Calculated properties

Calculations on an O atom (bonded to 3 In; 2.94 Å from the defect) at an O vacancy (charge +2; the missing O was bonded to 2 In, 1 Ga and 1 Zn; nearest metals In at 2.3 Å, In at 2.3 Å, Zn at 2.5 Å, Ga at 2.9 Å and Ga at 3.2 Å) in non-crystalline InGaZnO4 with DFT-r2SCAN (remark: not checked against measurements; a learned potential made the glass; without the cell's charged background, about 0.2 eV higher per unit of positive charge; with the core hole its sign may differ) yield an initial-state O 1s binding-energy shift (relative to its element's mean in the defect-free film) of -0.11 eV and an initial-state O 1s binding-energy shift (relative to the same atom without the defect) of 0.31 eV.